Calculated properties

BH adsorbed on Rh(100) / rev-vdW-DF2 (remark: some starts fell apart, so it may be short-lived) / q_Bader(ads) 0.11 e / ΔΦ upon adsorption (1 adsorbate per 1.16 nm²) 0.02 eV / highest-frequency harmonic mode of the adsorbate 1624 cm^-1